DFT results

| Compound | Symmetry | System | Method | Remark | Result |
|---|---|---|---|---|---|
| CaV$_2$Ga$_4$(101) surface | I4/mmm, no. 139 | film 4.0 angstroms in thickness | rMS-RPBEl | doubtful: it includes the strain energy of another functional's geometry | surface energy γ 1.6 J/m2 |
| Sc3Ru2Co | C2/m | Mo substituting for Ru, 1 in 8 | optB86b-vdW | - | D(E) averaged from about 0.4 eV below to about 0.4 eV above E$_F$ 0.736 states/eV per atom |
| Sr$_2$RhCoSi$_2$ | P$\bar{4}$m2, no. 115 | neutral missing Co atom ($\mathrm{v_{Co}}$), 24-atom supercell, referenced to the pure elements | PBEsol | - | defect formation enthalpy ΔH$_f$ 2.1 eV |
| LuSbO4 | P4/nbm | - | r2SCAN+rVV10 | - | mean atomic volume 12 Å3/atom |
| C$_2$N$_2$H$_5$Cl | Cmc2$_1$, no. 36 | sheet, 3-layer slab | r2SCAN+D3(BJ) | doubtful | ionization potential 7.6 eV |
| Ni$_3$Se$_4$O$_{10}$Cl$_2$ | C2/m, no. 12 | neutral missing O atom ($\mathrm{v_{O}}$) (site 1 of 3), supercell of 38 atoms | HSE06 | not the ground state | calculated largest eigenvalue gap in the neighborhood of the Fermi level 2.879 eV; calculated ε(lowest unoccupied) − ε(highest occupied) 2.879 eV; total spin magnetic moment of the cell 12 μ_B; maximum spin magnetic moment on a single atom 1.747 μ_B |
| potassium nitrite(001) surface | P2$_1$/c, no. 14 | film 6.7 angstroms in thickness | HSE06 | - | calculated minimum direct energy gap 4.798 eV |
| V$_5$Cr$_4$Ni(101) surface | P4/mmm, no. 123 | film 5.7 angstroms in thickness | HSE06 | doubtful: it includes the strain energy of another functional's geometry | surface energy γ 3.2 J/m2 |
| WPt$_6$Au | P4/mmm, no. 123 | Pd at the Au position ($\mathrm{Pd_{Au}}$), 1 of 4 replaced | r2SCAN | - | substitutional energy -0.2 eV |
| Li$_4$Sr$_4$As$_3$P | Pm, no. 6 | - | PET-OMAD-S (machine-learned potential) | - | E$_f$ -1.0 eV atom⁻¹ |
| Cd4ZnSTe4 | Imm2 | - | PBEsol | - | a-axis lattice constant 4.440 angstrom; unit-cell parameter b 4.441 angstrom; unit-cell edge length c 31.32 angstrom; crystallographic density D$_x$ 5.686 g/cm³; average nearest-neighbor distance 2.684 angstrom; minimum atomic pair distance r$_{min}$ 2.578 angstrom |
| AgCu$_2$BiF$_8$ | I422, no. 97 | neutral antisite Ag on the Cu sublattice ($\mathrm{Ag_{Cu}}$), supercell of 24 atoms | r2SCAN+D3(BJ) | - | total spin magnetic moment of the cell 2 μ_B; maximum spin magnetic moment on a single atom 0.763 μ_B |
| Zr2CuP | Amm2 | neutral Zr vacancy (next to 4 Cu and 3 P), 28-atom cell | PBEsol | - | D(E) averaged from about 0.4 eV below to about 0.4 eV above E$_F$ 0.668 states/eV per atom |
| PtPdCu$_2$(110) surface | Fm$\bar{3}$m, no. 225 | film 6.3 angstroms in thickness | r2SCAN | - | calculated band gap 0.0 eV |
| Ti$_4$ZnAl$_{11}$ | P4mm, no. 99 | Cd at the Al position ($\mathrm{Cd_{Al}}$) (site 4 of 7), doped with 9.09% cadmium | AM05 | - | D(E) averaged from about 0.4 eV below to about 0.4 eV above E$_F$ 0.417 states/eV per atom |
| L21 TiCu$_2$Al | - | Ca at the Ti position ($\mathrm{Ca_{Ti}}$), 1 of 8 replaced | LDA | - | D(E) averaged from about 0.4 eV below to about 0.4 eV above E$_F$ 0.388 states/eV per atom |